Computed values

* PbBAsS4 (P21): r2SCAN shifted to the HSE06 gap+SOC refractive index at 589 nm (perpendicular to the ab plane) 2.74, refractive index at 589 nm (along a) 2.96, refractive index at 589 nm (along b) 3.34
* Cs3Bi2I3Cl6 (P-3m1): r2SCAN+rVV10 energy above hull 63 meV/atom, cohesive energy 2.91 eV/atom, density 4.20 g/cm³, formation energy with spin-orbit coupling -1.447 eV/atom
* CaY2Sc (P4/mmm): r²SCAN unscreened plasma energy of free electrons 1.97 eV, least unscreened plasma energy over polarisations 1.51 eV, lowest plasmon 10.84 eV, plasmonic quality −ε1/ε2 at 633 nm 0.46, sunlight absorbed by an opaque piece 42 %, daylight through a 10 nm film 37 %
* BaInOsO6 (P312): r²SCAN hole mass (in the ab plane) 2.4 m_e, hole mass (along c) 4.7 m_e
* Rb6ZnS4 (P63mc): r2SCAN+rVV10 hole mass (in the ab plane) 15 m_e, hole mass (along c) 3.6 m_e
* V4C (I41/amd): r²SCAN volume 11.8 Å³/atom
* Ce2Th2Te7 (Cm): r2SCAN+rVV10 net moment 0.00 μB/atom
* Ti8MnGe2 (Immm): r²SCAN electrons per atom (filled shells, Ge 4p) 3.4, band centre from the Fermi level (filled shells, Ge 4p) -3.42 eV
* Sr3Ir4Si4 (Immm): r²SCAN absorption of a small sphere in water (400 to 700 nm) 20 μm²/μm³, absorption of a small sphere in water (700 to 1350 nm) 4.8 μm²/μm³
* Ca3MgCu3 (P21/m): r²SCAN electrons per atom (filled shells, Cu 3d) 9.9, band centre from the Fermi level (filled shells, Cu 3d) -3.12 eV
* ZrCu6Ga6 (Immm): r²SCAN resistivity times mean free path along worst axis 17.6 ×10⁻¹⁶ Ω m²
* CmHSe (P-6m2): r²SCAN largest spin moment within a sphere 6.30 μB
* Li4Ho3TmS8 (R-3m): r²SCAN electrons per atom (filled shells, Ho 5d) 1.9, electrons per atom (filled shells, Tm 5d) 1.8, electrons per atom (filled shells, S 3p) 4.9, band centre from the valence band top (filled shells, S 3p) -1.82 eV
* La4BiSe3 (I4/mmm): r2SCAN+rVV10 (remark: metallic, and in good metals electrons carry most of the heat) bulk over shear modulus 1.97, longitudinal sound speed 4.08 km/s, transverse sound speed 2.25 km/s, mean sound speed 2.50 km/s, Debye temperature 239 K, minimum lattice thermal conductivity 0.49 W/(m K)
* Y6Sb5Se (C2/m): r2SCAN+rVV10 permittivity at 633 nm (ε1) 10, permittivity at 633 nm (ε2) 11
* RbNa2BeF6 (C2/c): r²SCAN nearest neighbours (Be–F) 1.54 Å, nearest neighbours (F–F) 1.96 Å, nearest neighbours (Na–F) 2.15 Å, nearest neighbours (Rb–F) 2.77 Å
* K3CeDy3Se8 (R-3m): r2SCAN+rVV10 electron density of states mass 30 m_e, effective density of conduction states at 300 K 4.1e+21 per cm³, distance to the next conduction band 0.17 eV, hole mass 1.1 m_e, hole density of states mass 2.2 m_e, effective density of valence states at 300 K 8.3e+19 per cm³
* ScPdGa4 (Cmcm): r²SCAN resistivity times mean free path along worst axis 30.8 ×10⁻¹⁶ Ω m²
* CaMg30CoO32 (P4/mmm): r2SCAN+U mean Bader basin volume (Ca) 9.8 Å³, mean Bader basin volume (Mg) 4.5 Å³, mean Bader basin volume (Co) 8.9 Å³, mean Bader basin volume (O) 14.1 Å³
* SrCuAs (I41md): r²SCAN field gradient Vzz (Sr) -2.63 ×10²¹ V/m², field gradient's asymmetry (Sr) 0.80, quadrupole coupling size (Sr) 19.4 MHz, highest NQR line (Sr) 3.06 MHz, field gradient Vzz (Cu) 11.2 ×10²¹ V/m², field gradient's asymmetry (Cu) 0.02
* Ca2MgRhO6 (C2/m): r²SCAN calculated least direct gap 0.46 eV
* La2Pt4Zn5 (Fmmm): r²SCAN mean Bader charge (La) 1.63 e, mean Bader charge (Pt) -1.13 e, mean Bader charge (Zn) 0.25 e
* SrAcCoO4 (Ama2): r2SCAN+U mean Bader basin volume (Sr) 16.0 Å³, mean Bader basin volume (Co) 7.5 Å³, mean Bader basin volume (Ac) 20.6 Å³, mean Bader basin volume (O) 13.0 Å³
* KBOF2 (P21/c): r2SCAN+SOC r2SCAN gap with the coupling 6.92 eV
* Cs2LiLuCl6 (Fm-3m): r2SCAN+rVV10 shifted to the HSE06 gap refractive index at long wavelengths 1.73, electronic permittivity 3.00, refractive index at 589 nm 1.75, Abbe number 47, onset of direct absorption at 1 per μm 6.85 eV, calculated onset above band gap 0.13 eV
* Na3LiFeH6 (R-3m): r2SCAN shifted to the HSE06 gap refractive index at long wavelengths 1.70, electronic permittivity 2.90, refractive index at 589 nm 1.74, birefringence at long wavelengths 0.016, birefringence at 589 nm 0.019, Abbe number 24
* LaYNpO6 (P-31c): HSE06 calculated least direct gap 3.99 eV
* Mg2ZrNi (P4mm): r²SCAN (remark: metallic, and in good metals electrons carry most of the heat) bulk over shear modulus 1.83, longitudinal sound speed 4.99 km/s, transverse sound speed 2.81 km/s, mean sound speed 3.12 km/s, Debye temperature 349 K, minimum lattice thermal conductivity 0.83 W/(m K)
* MnFe3Co4 (P4/mmm): r²SCAN plasma frequency 5.41 eV, rms Fermi velocity 8.81 ×10⁵ m/s, resistivity times mean free path 15.6 ×10⁻¹⁶ Ω m², lowest plasma frequency 5.35 eV, highest plasma frequency 5.54 eV, resistivity times mean free path along best axis 15.0 ×10⁻¹⁶ Ω m²
* HP-LaPdSn: r²SCAN plasma frequency 2.11 eV, rms Fermi velocity 4.11 ×10⁵ m/s, resistivity times mean free path 46.0 ×10⁻¹⁶ Ω m², lowest plasma frequency 1.71 eV, highest plasma frequency 2.75 eV, resistivity times mean free path along best axis 25.8 ×10⁻¹⁶ Ω m²
* La2Au3Zn4In (P-4m2): r²SCAN volume 21.1 Å³/atom
* LiPuHfS4 (Imma): r²SCAN quadrupole coupling size (Hf) 668 MHz, highest NQR line (Hf) 142 MHz